With r2SCAN ΔSCF on r2SCAN+rVV10 geometries, we obtain for a surface Zr atom (bonded to 6 O, and to Cl of the adsorbate; 1.5 Å below the adsorbate-free surface's top heavy atom) beside intact adsorbed MoO2Cl2 on hydroxylated m-ZrO2(-111) at a bridging OH coverage of 4.5 nm⁻² (adsorbate coverage of 0.75 per nm²) (remark: its lab check passed, but had no case like this; its calibration, in a metal, may not carry over; a bond of the surface opens; less sure for a transition metal in a compound) a Zr 3d5/2 binding energy (referenced to the vacuum level of the adsorbate-free surface, calibrated to one measured line) of 186.22 eV.